Q: What does RPBE//rev-vdW-DF2 give for AlHBr on Al/Sc-terminated Al3Sc(111) (remark: the same calculation in rev-vdW-DF2 missed its lab check)?
A: The formation energy relative to Al(s) and HBr(g) is -1.58 eV.

Task: estimate the DD-PBE0 on r2SCAN geometries result for interstitial Ga in amorphous Al2O3 (averaged over cells with only the lowest-energy site of each counted) (remark: not checked against measurements; a learned potential made the glass; charge or spin leaves the guest in some cells; an electronic state is unsure).
Answer: (+/0) defect level above the top of the valence band 6.04 eV

Q: What does r2SCAN+rVV10 give for wurtzite-structure AlN containing 16.7 at.% zinc and 16.7 at.% silicon relative to total cations ((0001) thin film under -2% biaxial strain, one quasirandom Al32Zn8Si8N48 supercell, monodomain state) (remark: not checked against measurements)?
A: The e33 is 0.89 C/m², the e31 is -0.67 C/m², the e15 is -0.45 C/m² and the e31,f is -0.89 C/m².

Q: What does DFT (r2SCAN) give for the 90° Shockley partial dislocation in cubic SiC (F-43m) (Burgers vector 1/6⟨112⟩, line along ⟨110⟩, glide plane (111), core structure: glide set, with the double-period reconstruction, dipole array with cores 15 Å apart) (remark: the same calculation in HSE06 missed its lab check)?
A: The topmost filled level over both cores, measured from the top of the bulk valence band, at a bulk gap of 1.72 eV is 0.52 eV and the energy of the lowest empty state with respect to the top of the bulk valence band, taken over both cores, at a bulk energy gap of 1.72 eV is 1.78 eV.

Task: estimate the ωB97M-V//ωB97X-D3(BJ) result for the gas-phase dissociation TeOF4⁺ → TeF4 + O⁺ (remark: not checked against measurements).
Answer: ΔE_diss(0 K) 3.53 eV

Q: What does DFT (PBEsol) give for P42/nmc HfO2 containing 6.25 cation% Sn and non-compensating O vacancies on 1.56% of the O sublattice (σ = 0, single SQS configuration, Hf30Sn2O63) (remark: not checked against measurements; the tetragonal cell is distorted, and is tetragonal only on average)?
A: The pseudocubic short-axis length is 5.061 angstrom, the pseudocubic lattice parameter bpc, with apc ≤ bpc ≤ cpc is 5.067 angstrom and the length of the longest pseudocubic cell edge is 5.179 angstrom.

Task: estimate the RPBE ΔSCF on r2SCAN+rVV10 geometries result for a C atom (bonded to H, O and C, and to 2 Mo of the surface) of intact adsorbed MeCHO on bare Mo(110) (coverage 0.89 per nm²).
Answer: Fermi-referenced C 1s XPS binding energy calibrated to a single measured peak 285.49 eV

Task: estimate the detailed balance with unit sticking on r2SCAN+rVV10//rev-vdW-DF2 result for SiCl3CH3 on Si-terminated TiSi(210) (b < c < a setting) (remark: the same calculation in rev-vdW-DF2 missed its lab check on binding energies).
Answer: log10 of the thermal desorption rate constant k_des in s⁻¹ at 200 °C 10.0, log10 of the thermal desorption rate constant k_des in s⁻¹ at 300 °C 11.0 and log10 of the thermal desorption rate constant k_des in s⁻¹ at 400 °C 11.7